substrate-free (0001) slab of 6 cation planes cut from hexagonal La2O3 (space group P-3m1), 1 Sc on La sites per 53 Å² surface cell, in the first cation layer, 2×2 supercell, bare, hkl referred to 3.9 × 3.9 × 6.1 Å by r2SCAN+rVV10 (remark: not checked against measurements; includes a lasting rearrangement of the host) -> mean effective coordination number of Sc 3.9, mean bond length of Sc 1.974 Å, mean Bader charge of Sc 1.97 e, mean change in the bond vectors far from the dopants 0.04 Å